| formula | system | theory | remark | result |
|---|---|---|---|---|
| Al- or In-site Mn at the In$_{0.5}$Al$_{0.5}$As-on-InP(001) interface | 1.43×10¹⁴ per cm² | r2SCAN | - | E$_{seg}$ (relative to bulk InP) -0.03 eV; E$_{seg}$ (relative to bulk In$_{0.5}$Al$_{0.5}$As) -0.01 eV; dopant energy in bulk In$_{0.5}$Al$_{0.5}$As relative to bulk InP -0.02 eV |
| NbP(103) (I4$_1$md)/Cu$_2$ZnGeSe$_4$(101) (I-42m) interface | - | r2SCAN+rVV10 with HSE06 band edges | this method failed a lab check: a barrier's change between two metals on one substrate | n-type Schottky barrier 0.34 eV; p-type Schottky barrier 0.46 eV |
| LaSi on top of AlGaAs$_2$(110) | - | r2SCAN | - | interface energy E$_{int}$ -0.61 J/m^2 |
| Pm-3m Pd3Sn(100) on I4/mmm Ba4As2O(001) | - | r2SCAN+rVV10 | - | shortest interfacial contact distance 2.53 Å; interfacial dipole energy 2.59 eV |